DFT results

- Ba3Sr2(O2)4F2 in C2/m: r2SCAN meta-GGA rigidity modulus 39 GPa, Young's modulus of elasticity 99 GPa
- TiIr4Zn3 in Im-3m: r2SCAN meta-GGA bulk elastic modulus 240 GPa
- PZT 75/25 in Pm: r2SCAN+rVV10 E_form -2.71 eV per atom
- vanadyl arsenate in P4/n, (0 0 1) facet: HSE06, as a correction to r2SCAN+rVV10 HSE06 ionisation potential (IP) 9.89 eV, electron affinity χ of the lowest-energy surface calculated with HSE06 6.29 eV
- Ni3GeN in Pm-3m: r2SCAN meta-GGA E_form 0.02 eV per atom
- Ba4V2O8Te in Cc: r2SCAN meta-GGA bulk elastic modulus 43 GPa
- LiTa2B6 in P6/mmm, (20-21) facet: r2SCAN meta-GGA work function Φ 4.38 eV
- AcRhGe3 in Pm-3n: r2SCAN meta-GGA E_form -0.60 eV per atom